Cr2PdNi3P3 (#38)
functional: DFT-PBEsol
net magnetic moment: 0.33 μB per atom